Calculated properties

- amorphous In-Ga-Zn oxide (In:Ga:Zn = 10:1:1), In atom (bonded to 6 O; 3.54 Å from the defect) at an O vacancy (charge 0; the missing O was bonded to 2 In, 1 Ga and 1 Zn; nearest metals In at 1.4 Å, Ga at 1.7 Å, In at 2.5 Å, Zn at 2.6 Å and In at 3.5 Å): r2SCAN meta-GGA (remark: not checked against measurements; a learned potential made the glass; with the core hole its sign may differ) initial-state In 1s core-level binding energy shift relative to the In average in the defect-free film 0.11 eV, defect-induced initial-state shift in the In 1s binding energy of the same atom 0.06 eV
- C (space group Fd-3m), cleavage on the (311) plane, cut between atomic planes 0.80 Å apart, reconstructed in a cell of 4.36 × 5.03 Å at 107°: HSE06 on r²SCAN geometries (remark: not checked against measurements) relaxed cleavage energy (sum over both faces, most stable structure found in r2SCAN) 9.74 J/m2
- gas-phase ligand exchange NiCp(NO) + Al(CH3)3 → Ni(CH3)(NO) + Al(CH3)2Cp: ωB97X-D3(BJ) Al–C internuclear separation for the new bond in the second-listed product 2.26 angstrom, Al–C Mayer bond order in the second product (new bond) 1.88, Hirshfeld charge at the Al center of the second product 0.50 e
- thermal atomic layer deposition of Ir on Ir(100) from Ir(CH2CHCH2)3 and N2H4, with Ir(CH2CHCH2)3 dosed first, doses: 10 Pa for 2 s then 100 Pa for 10 s, with 5 s purges: a mean-field microkinetic model on r²SCAN+rVV10//rev-vdW-DF2 (worse than guessing on published processes) (remark: this model missed its lab check; the model has no sink for the precursor's carbon, so any that stays limits growth; saturation is unsure, as dense layers rebuild the surface; self-limited growth) net Ir loading per cycle at T = 400 °C 0.56 atoms/nm²